DFT results

[N12-SX] Mg2O3Zn (P3m1, trigonal): computed band gap = 3.89 eV